First-principles data

Calculations on CsF2Hg (P21/c) with r²SCAN yield a nearest-neighbour bond length d(Hg–F) of 2.14 angstrom and a nearest-neighbour bond length d(Cs–F) of 2.84 angstrom.